Calculated properties

the product complex of the gas-phase protolysis Ti(N(CH3)2)2Cl2 + HCOOH → Ti(N(CH3)2)(HCOO)Cl2 + HN(CH3)2, singlet by PBE0-D3(BJ)//ωB97X-D3(BJ) (remark: not checked against measurements) -> H(298 K) − ΣH(free reactants, 298 K) -111.9 kJ mol⁻¹
entrance-channel complex of the gas-phase Al(CH3)2Cl + SnCl4 → Al(CH3)Cl2 + Sn(CH3)Cl3 exchange reaction, singlet by PBE0-D3(BJ)//ωB97X-D3(BJ) (remark: not checked against measurements) -> H(298 K) − ΣH(free reactants, 298 K) -40.9 kJ mol⁻¹
intermediate of the gas-phase protolysis Ti(CH3)2Cp2 + HI → Ti(CH3)Cp2I + CH4, singlet, whose only reacting bonds are the old Ti-C and the new H-C by ωB97M-V//ωB97X-D3(BJ) (remark: not checked against measurements) -> H(298 K) − ΣH(free reactants, 298 K) -40.9 kJ mol⁻¹
the reactant complex of the gas-phase ligand exchange TaBr5 + SiH(CH3)3 → TaHBr4 + SiBr(CH3)3, singlet by ωB97M-V//ωB97X-D3(BJ) (remark: not checked against measurements) -> H(298 K) − ΣH(free reactants, 298 K) -50.8 kJ mol⁻¹
encounter complex in the gas-phase protolytic reaction of HfCl3F with HF yielding HfCl2F2 and HCl, singlet by PW6B95-D3(BJ)//ωB97X-D3(BJ) (remark: not checked against measurements) -> H(298 K) − ΣH(free reactants, 298 K) -28.8 kJ mol⁻¹
product adduct in the gas-phase ligand-exchange reaction of WHBr4 with AlH3 to give WH2Br3 and AlH2Br, doublet by ωB97M-V//ωB97X-D3(BJ) (ωB97X-V for some structures) (remark: not checked against measurements; strong spin-orbit coupling is left out) -> H(298 K) − ΣH(free reactants, 298 K) -226.4 kJ mol⁻¹
the reactant complex of the gas-phase ligand exchange AlH(C2H5)(CH3) + Zn(C2H5)2 → AlH(C2H5)2 + Zn(C2H5)(CH3), singlet by PBE0-D3(BJ)//ωB97X-D3(BJ) (remark: not checked against measurements) -> H(298 K) − ΣH(free reactants, 298 K) -96.7 kJ mol⁻¹
pre-reaction complex for the gas-phase abstraction reaction RuCl4 + CH3 → RuCl3 + CH3Cl, doublet by PW6B95-D3(BJ)//ωB97X-D3(BJ) (remark: not checked against measurements; a ground state's spin is unsure) -> H(298 K) − ΣH(free reactants, 298 K) -101.4 kJ mol⁻¹
product complex of the gas-phase ligand exchange Ru(C2H5)Cp(CO)2 + BCl3 → RuCpCl(CO)2 + BCl2CH2CH3, singlet by PW6B95-D3(BJ)//ωB97X-D3(BJ) (remark: not checked against measurements) -> H(298 K) − ΣH(free reactants, 298 K) -63.2 kJ mol⁻¹
the product complex of the gas-phase ligand exchange NiCl2 + Ga(CH3)3 → Ni(CH3)Cl + Ga(CH3)2Cl, triplet by PBE0-D3(BJ)//ωB97X-D3(BJ) (remark: not checked against measurements) -> H(298 K) − ΣH(free reactants, 298 K) -131.3 kJ mol⁻¹
an intermediate of the gas-phase ligand exchange Ru(dmpd)2 + AlCl3 → Ru(dmpd)Cl + Al(dmpd)Cl2, singlet, with both the old and the new bonds; dmpd: 2,4-dimethylpentadienyl by r²SCAN-D4//ωB97X-D3(BJ) (remark: not checked against measurements) -> H(298 K) − ΣH(free reactants, 298 K) -73.0 kJ mol⁻¹
reactant complex of the gas-phase protolysis MoO2Br2 + CH3C(O)OH → MoO2(CH3C(O)O)Br + HBr, singlet by r²SCAN-D4//ωB97X-D3(BJ) (remark: not checked against measurements) -> H(298 K) − ΣH(free reactants, 298 K) -39.1 kJ mol⁻¹
reactant complex of the gas-phase ligand exchange MoCp2Cl2 + AlCl3 → MoCpCl3 + AlCpCl2, singlet by PBE0-D3(BJ)//ωB97X-D3(BJ) (remark: not checked against measurements; spin-contaminated) -> H(298 K) − ΣH(free reactants, 298 K) -155.8 kJ mol⁻¹
intermediate formed when IrCl3 undergoes gas-phase ligand exchange with SiH2Cl2 to yield IrHCl2 and SiHCl3, triplet, whose only reacting bonds are the old Ir-Cl and the new Ir-H by r²SCAN-D4//ωB97X-D3(BJ) (remark: not checked against measurements; strong spin-orbit coupling is left out) -> H(298 K) − ΣH(free reactants, 298 K) -128.2 kJ mol⁻¹
product adduct in the gas-phase ligand-exchange reaction of TaH2(CH3)Cl2 with AlH3 to give TaH3Cl2 and AlH2(CH3), singlet by ωB97M-V//ωB97X-D3(BJ) (remark: not checked against measurements) -> H(298 K) − ΣH(free reactants, 298 K) -160.8 kJ mol⁻¹
the reactant complex of the gas-phase addition MoO2Br2 + SiH3N(CH3)2 → MoO(N(CH3)2)(SiH3O)Br2, singlet by ωB97M-V//ωB97X-D3(BJ) (remark: not checked against measurements) -> H(298 K) − ΣH(free reactants, 298 K) -58.1 kJ mol⁻¹